First-principles data

Crystal  Space group  Method  Formation enthalpy [eV/atom]
magnesium mercury oxide (MgHgO2)  R-3m  GGA-PBEsol  -1.60
InSbSSe2  P3m1  r2SCAN+D3(BJ)  -0.52